DFT results

When Zn2CdMg3Te6 (Pm) is calculated with SevenNet-0 (machine-learned potential), the modulus of rigidity (Hill average) is 11.67 GPa, the VRH Young's modulus is 31.62 GPa, the Voigt-Reuss-Hill Poisson ratio ν_VRH is 0.354, the longitudinal sound velocity vl (polycrystalline) is 3.381 km/s, the shear sound speed (polycrystalline) is 1.605 km/s and the θD from the mean sound velocity is 167.6 K.